When Mo replacing Ni (Mo_{Ni}) in CaF2-type NiSi2 (sublattice concentration 1/16) is calculated with HSE06, the ΔE_sub is 1.03 eV.
When Ag replacing Mg (Ag_{Mg}) (next to 6 Mg, 4 Sr and 2 Zn) in Mg4SrZn (space group #51) (sublattice concentration 1/16) is calculated with r²SCAN+SOC (remark: doubtful: it includes the strain energy of another functional's geometry), the ΔE_sub is 0.01 eV.
When Ti substituting for Ru in RuB2 (space group Pmmn) (1 in 8) is calculated with LDA (remark: doubtful: it includes the strain energy of another functional's geometry), the ΔE_sub is -0.94 eV.
We ran r2SCAN on Ga replacing Mo (Ga_{Mo}) in powellite (CaMoO4) (sublattice concentration 1/4) and found that its ΔE_sub is 8.20 eV.
We ran MACE-MPA-0 (machine-learned potential) on As replacing Si (As_{Si}) (site 2 of 2) in 4H-CSi (sublattice concentration 1/16) and found that its ΔE_sub is 2.79 eV.
When Mg replacing Pt (Mg_{Pt}) in Al3Pt2 (space group #164) (sublattice concentration 1/18) is calculated with PET-MAD-S 1.6 (machine-learned potential), the ΔE_sub is 3.19 eV.
We ran HSE06 on Ta substituting for Sc (site 1 of 5) in Sc12TiAl3 (space group P4/mmm) (1 in 24) and found that its ΔE_sub is 0.28 eV.
We ran PET-OMAD-S (machine-learned potential) on Br replacing C (Br_{C}) (5-fold site) in rhombohedral Al4C3 (sublattice concentration 1/27) and found that its ΔE_sub is 2.15 eV.
We ran PBEsol on S replacing P (S_{P}) in La2P2Pd5 (space group #123) (sublattice concentration 1/8) and found that its ΔE_sub is 0.45 eV.
When Te substituting for Se in Mg2CdHgSe4 (space group I-42m) (1 in 16) is calculated with r²SCAN+D3(BJ)-ATM (remark: doubtful: it includes the strain energy of another functional's geometry), the ΔE_sub is 0.66 eV.
When Sn replacing Bi (Sn_{Bi}) in Bi2CaLi2Na2 (space group #166) (sublattice concentration 1/8) is calculated with LDA (remark: doubtful: it includes the strain energy of another functional's geometry), the ΔE_sub is 1.05 eV.
We ran PET-MAD-S 1.6 (machine-learned potential) on Al replacing Hg (Al_{Hg}) (site 3 of 3) in BeHg3S4 (space group #1) (sublattice concentration 1/12) and found that its ΔE_sub is -2.63 eV.